Calculated properties

Crystal; Symmetry; System; Method; Remark; Result; experimental value
2H-tungsten ditelluride; -; temperature: 300, mass of: Te, mass: 111.4; Boltzmann equation in r2SCAN+rVV10, with Te's mass set to 111.4; relaxed again to a c axis 7% shorter than its try's; "directionally averaged κL at 300 K from the r2SCAN phonon BTE with one element's mass altered 19.23 W/(m·K); largest principal value of the r2SCAN BTE lattice thermal conductivity tensor at 300 K with the mass of one element artificially altered 27.63 W/(m·K); minimum over directions of the lattice thermal conductivity κl at 300 K from r2SCAN Boltzmann transport with mass substitution on one element 2.44 W/(m·K); ratio of maximum to minimum directional lattice thermal conductivity at 300 K from the Boltzmann transport equation with r2SCAN and an altered atomic mass for one element 11.34; isotopically pure average lattice thermal conductivity at 300 K (r2SCAN, BTE, one element's mass changed) 19.93 W/(m·K); mean phonon Γ/ω at 300 K (r2SCAN BTE, atomic mass of one species altered) 0.30 %"; -
ZnCoRhO4; Imma; (101) surface, no spin; r²SCAN; may be polar; specific surface energy 2.1 J/m²; -
tetragonal ZnBeTe2; P-4m2; -; r²SCAN; -; formation energy per atom -0.5 eV/atom; -
rhombohedral Rb6MgTl6Sn6; R-3; -; r²SCAN; -; "rigidity modulus 8 GPa; E 20 GPa"; -
Tl2SnBr6; Fm-3m; -; r²SCAN; -; magnetization M 0.0 Bohr magnetons per atom; -
monoclinic Hf3Ti2NbN6; Cm; -; linear response in r2SCAN; -; electron-phonon coupling constant λ 0.84; -
FeGa2Al; P-421m; (212) surface, no spin; r²SCAN; may be polar; specific surface energy 1.7 J/m²; -
triclinic ordered W0.5Mo0.5O3; P-1; -; r2SCAN+U; -; compression modulus 44 GPa; -
orthorhombic Li2InI3; Cmcm; -; vdW-DF3-opt2; -; formation energy per atom -1.0 eV/atom; -
monoclinic ordered KIn0.5Ga0.5Sn2; P21; -; r2SCAN+rVV10; -; mean atomic volume 30 A^3/atom; -
LiLuF4; Pnma; -; HSE06; -; calculated direct band gap 9.79 eV; LiLuF4 (scheelite, I41/a): band gap 10.4 eV (single crystal)
Rb2BaCu; P-3m1; spin-orbit: if heavy; r2SCAN with the coupling to phonons; -; Sommerfeld constant from r2SCAN with any spin-orbit coupling correction included 9.13 mJ/(mol K²); -
BaCu2O4; Cmmm; -; HSE06; -; calculated direct band gap 3.03 eV; -
orthorhombic LiInTe2 (lithium indium telluride); Pna21; -; r2SCAN+rVV10; -; "frequency of the softest optical mode at the Brillouin-zone center 30 1/cm; highest zone-centre phonon wavenumber with the longitudinal-optical (LO) correction 337 1/cm"; -
cubic Ba2PtTe; Fm-3m; temperature: 600, bands: hse06, carriers: electrons, doping: 19; AMSET without the carriers' screening of phonons (r2SCAN's bands fitted to HSE06's, with spin-orbit coupling); -; "Seebeck coefficient calculated with AMSET at 600 K and an electron concentration of 10¹⁹ cm⁻³ -368 uV/K; AMSET-calculated power factor (PF) at 600 K, maximised over electron concentration 22.9 μW/(cm K²); AMSET-calculated best-axis power factor (PF) at 600 K, maximized over electron concentration 22.9 μW/(cm K²); ratio of the maximum n-type power factor along the best axis to the worst-axis power factor at the same carrier concentration (AMSET, 600 K) 1.0; peak dimensionless figure of merit for electron carriers at 600 K with an assumed phonon thermal conductivity κph 0.82"; -
Ni2Be3Si; P3m1; (01-12) surface, no spin; r²SCAN; -; specific surface energy 1.9 J/m²; -
tetragonal LaIn14As; P4/mmm; -; r2SCAN+rVV10; -; magnetization M 0.0 Bohr magnetons per atom; -
α-carbon tetrafluoride; C2/c; -; HSE06; -; calculated direct band gap 11.79 eV; -
lizardite (Mg3Si2O5(OH)4); P31m; -; Boltzmann equation in r2SCAN+rVV10; -; "proportion of κL due to wave-like phonon tunnelling at 300 K (Boltzmann equation, r2SCAN) 7.00 %; ratio of largest to smallest principal lattice thermal conductivity at 300 K from the phonon Boltzmann equation at the r²SCAN level 5.18; lattice thermal conductivity along the least conductive direction at 300 K (BTE, r2SCAN) 3.90 W/(m·K); average phonon linewidth-to-frequency ratio at 300 K from the Boltzmann transport equation with r2SCAN 7.10 %; r²SCAN+rVV10 κl,avg at T = 300 K 14.78 W/(m·K)"; thermal conductivity 2.33 W/(m K) (lizardite, 298 K)
tetragonal ordered TlSe0.5S0.5; P4/mbm; temperature: 300, bands: hse06, carriers: electrons, doping: 19; strained cells' stresses (r2SCAN+rVV10); -; longitudinal modulus CL as entered in AMSET 52 GPa; -
D024 ZrPd3(10-11); P63/mmc; -; r2SCAN+rVV10; -; specific surface energy 2.3 J/m²; -
hexagonal MgTa2N3(11-20); P63/mcm; -; r²SCAN; -; work function 3.5 eV; -
orthorhombic Na2S3 (sodium trisulfide); Cmc21; -; r²SCAN; -; electronic part of the relative permittivity at the r²SCAN level 4.96; -
orthorhombic MgPd2PtAl2; Pmc21; -; r²SCAN; -; "spectral width of the hyperbolic region 0.00 eV; C* value in CIELAB colour space 21; CIE L* 78; a* 11; b* component in CIE L*a*b* color space 18; minimum plasma frequency over polarization directions 5.58 eV"; -